crystal, space group, case, method, result
Y2O2Te, I4/mmm, wavelength: 589, HSE06 with independent particles, HSE06 absorption coefficient at 589 nm 0 per μm; HSE06 high-frequency dielectric constant in the independent-particle approximation 6.00
Ge1 O4 Pb1 Sr1, P212121, wavelength: 589, HSE06 with independent particles, HSE06 absorption coefficient at 589 nm 0 per μm; HSE06 high-frequency dielectric constant in the independent-particle approximation 3.68; Abbe number from the HSE06 band structure 28.0
γ-Sr2GeSe4, -, wavelength: 589, HSE06 with independent particles, HSE06 absorption coefficient at 589 nm 0 per μm; HSE06 high-frequency dielectric constant in the independent-particle approximation 5.38
(C5H6N5)2Cl2·H2O, P2/c, wavelength: 589, HSE06 with independent particles, HSE06 absorption coefficient at 589 nm 0 per μm; HSE06 high-frequency dielectric constant in the independent-particle approximation 3.02; Abbe number from the HSE06 band structure 22.7
Cd1 Mg2 O6 W1, R3, wavelength: 589, HSE06 with independent particles, HSE06 absorption coefficient at 589 nm 0 per μm; HSE06 high-frequency dielectric constant in the independent-particle approximation 4.04; Abbe number from the HSE06 band structure 26.0
O7 Si2 Ti2, C2/m, wavelength: 589, HSE06 with independent particles, HSE06 absorption coefficient at 589 nm 0 per μm; HSE06 high-frequency dielectric constant in the independent-particle approximation 3.21; Abbe number from the HSE06 band structure 36.9